Computed values

Formula & Symmetry & Method & Electronic density of states near the Fermi level (within about 0.4 eV) [states/eV per atom] \\
\hline
hexagonal Hf5Ir3 & P63/mcm, hexagonal & HSE06 & 0.696 \\